Simulation summary

formula; case; theory; median MFP of heat-carrying phonons [nm]; median v_g (heat carriers) [km/s]; median relaxation time of heat-carrying phonons [ps]
marinite Li2Fe(SO4)2; at a temperature of 300 K; r2SCAN+U; 9.5; 2.8; 3.2